When AlV2O4 (Fd-3m) (element: H) is calculated with r²SCAN, the average binding energy of interstitial H is -0.55 eV, the volume expansion upon H insertion is 43.2 % and the hydrogen atoms accommodated per host formula unit is 4.
We ran HSE06+D3 on TlIn3O3(OH)5F (Pmn21) (element: H) and found that its average binding energy of interstitial H is 0.90 eV, its volume expansion upon H insertion is 7.1 % and its computed Eg after H filling is 1.98 eV.